At the PBE level, the (100) surface of RuNi2Si6 (space group I4/mmm) (7.8 Å film) shows a surface energy per unit area of 1.2 J m⁻².